First-principles data

non-crystalline Al₂O₃, one Kr atom, at one cell's lowest site, centred 0.66 Å from the nearest atom of the undisturbed glass, closest contact Kr to O 2.94 Å, at rest | r2SCAN+rVV10 (remark: a learned potential made the glass; bonds of the glass change) | Bader charge on Kr: 0.00 e | largest single-atom displacement of the glass network: 2.42 Å | distortion energy of the glass matrix: 2.23 eV | strain energy still stored in the matrix after removal of the gas species: 2.09 eV
SiO₂(101) (α-cristobalite, OSiMe3: 2.4 nm⁻², OH: 2.4 nm⁻²), Hf atom (in Cl3Hf; bonded to 3 Cl, and to O of the surface) of the adsorbed product of the step O-H* + HfCl4 → O-HfCl3* + HCl, coverage 0.61 per nm² | PBEsol ΔSCF on r2SCAN+rVV10 geometries (remark: its lab check passed, but had no case like this; one of several forms of this termination; its calibration, in a metal, may not carry over; the product may have lower forms; less sure for a transition metal in a compound) | Hf 4f7/2 binding energy (referenced to the vacuum level of the adsorbate-free surface, calibrated to one measured line): 22.31 eV